Q: What does DFT (PBEsol) give for MnFeBaP<sub>2</sub> (#119)?
A: The formation enthalpy is -0.87 eV per atom.

Q: What does DFT (PBEsol) give for AuSi<sub>4</sub> (#68)?
A: The formation enthalpy is 0.17 eV per atom.